SOGGA gives RbKNaAuF6 (F-43m) a density of states N(E) averaged over approximately EF ± 0.2 eV of 0.898 states/eV per atom.
rMS-RPBEl predicts that ReHfSe4 (Cmmm) has a density of states N(E) averaged over approximately EF ± 0.2 eV of 0.608 states/eV per atom, a spin polarisation near the Fermi level of -19.45 % and a maximum spin magnetic moment on a single atom of 0.964 μB.
r2SCAN gives TaMnRh6 (P4/mmm) a density of states N(E) averaged over approximately EF ± 0.2 eV of 0.846 states/eV per atom, a spin polarisation near the Fermi level of 16.70 % and a maximum spin magnetic moment on a single atom of 3.867 μB.
r2SCAN predicts that AlB2-type WB2 has a density of states N(E) averaged over approximately EF ± 0.2 eV of 0.440 states/eV per atom, an average Fermi velocity of 7.720 10⁵ m/s, a Hill-averaged shear modulus GH of 163.2 GPa, a modulus of elasticity (Hill average) of 421.3 GPa, a second-order elastic constant C11 of 646.7 GPa and a second-order elastic constant C12 of 150.2 GPa.